DFT results

parallel bilayer of InSe in AbbA AbbA stacking, layers pressed together at 8 GPa, registry given from bottom to top, anions as capital letters | optB86b-vdW (remark: not checked against measurements; sensitive to the choice of valence shells) | energy (enthalpy) relative to AbbA BccB stacking: 621.27 meV per unit cell | interlayer spacing between the facing atomic planes: 3.121 Å